Simulation summary

RPBE//rev-vdW-DF2 gives the reaction MoCp(CO)2(NO)* + O* → MoCp(CO)(NO)* + CO2* on Mo(111) (remark: a much lower path may exist; only an estimate, as no saddle converged) an activation energy relative to the separately adsorbed reactants of 2.74 eV.
RPBE//rev-vdW-DF2 predicts that the reaction dmpd* + O* → CH3C(CH2)CC(CH2)CH3* + OH* on Ru(10-11) (dmpd: 2,4-dimethylpentadienyl) has an activation energy relative to the separately adsorbed reactants of 1.43 eV.